First-principles data

Q: What does the study of doping limits (r2SCAN, against HSE06's band edges) give for tetragonal SrPbTi$_2$O$_6$ in I4mm?
A: The E$_F$ − E$_V$ at the p-type doping limit is 0.79 eV and the n-type dopability limit below the conduction-band minimum (CBM) is 0.44 eV.

Q: What does the study of doping limits (r2SCAN, against HSE06's band edges) give for 3C-SiC in F-43m?
A: The E$_F$ − E$_V$ at the p-type doping limit is -0.60 eV, the n-type dopability limit below the conduction-band minimum (CBM) is -2.34 eV and the lower of the two doping limits, each measured into the gap from its band edge is -2.34 eV.

Task: estimate the the study of doping limits (r2SCAN, against HSE06's band edges) result for tetragonal Ca$_{12}$HgO$_{13}$ in I4/m.
Answer: E$_F$ − E$_V$ at the p-type doping limit 0.05 eV and n-type dopability limit below the conduction-band minimum (CBM) 0.95 eV

Task: estimate the the study of doping limits (r2SCAN, against HSE06's band edges) result for trigonal KCuIr$_2$S$_4$ in P$\bar{3}$m1.
Answer: E$_F$ − E$_V$ at the p-type doping limit 0.20 eV and n-type dopability limit below the conduction-band minimum (CBM) 1.68 eV

Task: estimate the the study of doping limits (r2SCAN+rVV10, against HSE06's band edges) result for hexagonal CaTe in P6$_3$/mmc.
Answer: E$_F$ − E$_V$ at the p-type doping limit -0.77 eV, n-type dopability limit below the conduction-band minimum (CBM) -0.79 eV and larger of the doping-limit offsets E$_C$ − E$_{lim}$(n) and E$_{lim}$(p) − E$_V$ -0.77 eV

Q: What does the study of doping limits (r2SCAN+rVV10, against HSE06's band edges) give for triclinic MgGa$_2$TeSe$_3$ in P1?
A: The E$_F$ − E$_V$ at the p-type doping limit is 1.01 eV, the n-type dopability limit below the conduction-band minimum (CBM) is 0.70 eV and the lower of the two doping limits, each measured into the gap from its band edge is 0.70 eV.

Q: What does the study of doping limits (r2SCAN+rVV10, against HSE06's band edges) give for K2PtSiTe4 in I4/mcm, #140?
A: The E$_F$ − E$_V$ at the p-type doping limit is -0.53 eV and the n-type dopability limit below the conduction-band minimum (CBM) is 0.63 eV.

Task: estimate the the study of doping limits (r2SCAN, against HSE06's band edges) result for orthorhombic K$_2$NaAs in Cmcm.
Answer: E$_F$ − E$_V$ at the p-type doping limit 0.04 eV and n-type dopability limit below the conduction-band minimum (CBM) -0.73 eV

Q: What does the study of doping limits (r2SCAN+rVV10, against HSE06's band edges) give for tetragonal Cs$_4$PbSnGe$_2$ in I$\bar{4}$?
A: The E$_F$ − E$_V$ at the p-type doping limit is -0.52 eV and the n-type dopability limit below the conduction-band minimum (CBM) is -0.46 eV.

Q: What does the study of doping limits (r2SCAN, against HSE06's band edges) give for chalcopyrite LiGaTe2 in I-42d?
A: The E$_F$ − E$_V$ at the p-type doping limit is 0.19 eV, the n-type dopability limit below the conduction-band minimum (CBM) is 0.85 eV and the lower of the two doping limits, each measured into the gap from its band edge is 0.19 eV.

Q: What does the study of doping limits (r2SCAN+rVV10, against HSE06's band edges) give for orthorhombic MgBeSe$_2$ in Pna2$_1$?
A: The E$_F$ − E$_V$ at the p-type doping limit is -0.16 eV and the n-type dopability limit below the conduction-band minimum (CBM) is 0.95 eV.

Q: What does the study of doping limits (r2SCAN, against HSE06's band edges) give for tetragonal LiZn$_2$GaO$_4$ in I$\bar{4}$?
A: The E$_F$ − E$_V$ at the p-type doping limit is 1.46 eV and the n-type dopability limit below the conduction-band minimum (CBM) is -0.44 eV.